Simulation summary

1. gaseous Y(NH2)(OiPr)2, name: amidodiisopropoxoyttrium: binary-encounter-Bethe (BEB) theory on G0W0 levels//ωB97X-D3(BJ) (remark: not checked against measurements) total ionisation cross section σ_ion for 10 eV electrons 0.304 Å², total ionisation cross section σ_ion for 12 eV electrons 1.49 Å², total ionisation cross section σ_ion for 15 eV electrons 4.48 Å², total ionisation cross section σ_ion for 20 eV electrons 10.9 Å², total ionisation cross section σ_ion for 30 eV electrons 20.0 Å², total ionisation cross section σ_ion for 50 eV electrons 27.6 Å²
2. gaseous MoCl3(NMe2), name: trichloro(dimethylamido)molybdenum: binary-encounter-Bethe (BEB) theory on G0W0 levels//ωB97X-D3(BJ) (remark: not checked against measurements) total ionisation cross section σ_ion for 10 eV electrons 0.256 Å², total ionisation cross section σ_ion for 12 eV electrons 0.971 Å², total ionisation cross section σ_ion for 15 eV electrons 4.01 Å², total ionisation cross section σ_ion for 20 eV electrons 9.60 Å², total ionisation cross section σ_ion for 30 eV electrons 17.1 Å², total ionisation cross section σ_ion for 50 eV electrons 22.9 Å²
3. gaseous Si(OMe)3(Me-amd), name: (N,N'-dimethylacetamidinato)trimethoxysilane: binary-encounter-Bethe (BEB) theory on G0W0 levels//ωB97X-D3(BJ) (remark: not checked against measurements) total ionisation cross section σ_ion for 10 eV electrons 0.334 Å², total ionisation cross section σ_ion for 12 eV electrons 1.34 Å², total ionisation cross section σ_ion for 15 eV electrons 4.06 Å², total ionisation cross section σ_ion for 20 eV electrons 11.0 Å², total ionisation cross section σ_ion for 30 eV electrons 21.6 Å², total ionisation cross section σ_ion for 50 eV electrons 30.8 Å²
4. gaseous PbH3, name: lead trihydride: binary-encounter-Bethe (BEB) theory on G0W0 levels//ωB97X-D3(BJ) (remark: not checked against measurements; too low, as an outer core shell is left out) total ionisation cross section σ_ion for 10 eV electrons 0.282 Å², total ionisation cross section σ_ion for 12 eV electrons 0.777 Å², total ionisation cross section σ_ion for 15 eV electrons 2.04 Å², total ionisation cross section σ_ion for 20 eV electrons 3.66 Å², total ionisation cross section σ_ion for 30 eV electrons 5.43 Å², total ionisation cross section σ_ion for 50 eV electrons 6.16 Å²
5. gaseous Au(OH), name: hydroxogold: binary-encounter-Bethe (BEB) theory on Hartree-Fock orbitals with an ωB97M-V threshold (remark: not checked against measurements) total ionisation cross section σ_ion for 10 eV electrons 0.0158 Å², total ionisation cross section σ_ion for 12 eV electrons 0.353 Å²
6. gaseous CrO2(NEtMe)2, name: bis(ethylmethylamido)dioxochromium: binary-encounter-Bethe (BEB) theory on G0W0 levels//ωB97X-D3(BJ) (remark: not checked against measurements) total ionisation cross section σ_ion for 10 eV electrons 0.352 Å², total ionisation cross section σ_ion for 12 eV electrons 1.05 Å², total ionisation cross section σ_ion for 15 eV electrons 3.60 Å², total ionisation cross section σ_ion for 20 eV electrons 9.70 Å², total ionisation cross section σ_ion for 30 eV electrons 18.9 Å², total ionisation cross section σ_ion for 50 eV electrons 26.9 Å²
7. gaseous SiHMeCl, name: chlorohydrido(methyl)silicon: binary-encounter-Bethe (BEB) theory on G0W0 levels//ωB97X-D3(BJ) (remark: not checked against measurements) total ionisation cross section σ_ion for 10 eV electrons 0.194 Å², total ionisation cross section σ_ion for 12 eV electrons 0.512 Å², total ionisation cross section σ_ion for 15 eV electrons 1.74 Å², total ionisation cross section σ_ion for 20 eV electrons 4.38 Å², total ionisation cross section σ_ion for 30 eV electrons 7.83 Å², total ionisation cross section σ_ion for 50 eV electrons 10.3 Å²
8. gaseous PH2(OSiMe3), name: (trimethylsiloxy)phosphine: binary-encounter-Bethe (BEB) theory on G0W0 levels//ωB97X-D3(BJ) (remark: not checked against measurements) total ionisation cross section σ_ion for 10 eV electrons 0.0643 Å², total ionisation cross section σ_ion for 12 eV electrons 0.633 Å², total ionisation cross section σ_ion for 15 eV electrons 2.38 Å², total ionisation cross section σ_ion for 20 eV electrons 6.79 Å², total ionisation cross section σ_ion for 30 eV electrons 13.0 Å², total ionisation cross section σ_ion for 50 eV electrons 17.7 Å²